DFT results

TaMn3 in P3m1, no. 156 by DFT (r2SCAN) => maximum local magnetic moment 3.74 μ_B, magnetization 0.00 T, absolute DOS spin polarization at E_F 0.00 %
Gd4Mo4O11 in Pbam, no. 55 by DFT (r2SCAN) (remark: the magnetic order is undecided) => maximum local magnetic moment 6.85 μ_B, magnetization 0.00 T, energy of the lowest non-ferromagnetic order relative to the ferromagnetic state -4 meV per magnetic atom
CdAs2 in I4122, carriers: holes by a thermal average over PBEsol's bands (fitted to HSE06's, with spin-orbit coupling) => conductivity effective mass of holes from the HSE06 band structure 0.601 m_e
pyroxene-type BiGaO3 by G0W0 from r²SCAN, with spin-orbit coupling where it matters, averaged at 300 K, over all directions => G₀W₀ mean hole effective mass m_h* 1.36 m_e
M-fergusonite LuNbO4 by DFT (r2SCAN) => E_form -3.43 eV per atom
Li2Sn2Se3 in C2/m, no. 12 by DFT (r2SCAN) => bulk modulus B_0 23 GPa
NiNb3S6 in P6322, no. 182 by DFT (r2SCAN) => ρ 5.04 g/cc, energy relative to competing phases -9 meV atom⁻¹, atomisation energy per atom 5.36 eV per atom, density of states at the Fermi level 0.37 per eV per atom [expt.: density = 5.15 g/cm³ (X-ray)]
LuCuGe in P-6m2, no. 187 by DFT (r2SCAN) => rigidity modulus 59 GPa, Young's modulus 147 GPa
LiSmMo2O8 in P2/c, no. 13 by DFT (r2SCAN) => rigidity modulus 36 GPa, Young's modulus 96 GPa
Sc4Ga4O11 in P1, no. 1 by r²SCAN+rVV10 => calculated energy band gap 2.08 eV
ScHfSb in P4/nmm, no. 129 by r²SCAN+rVV10 => bulk modulus B_0 97 GPa
Li3Mn2Cl8 in P2/c, no. 13 by HSE06, on the structure from r²SCAN+U+rVV10 => high-frequency dielectric constant (HSE06) 3.32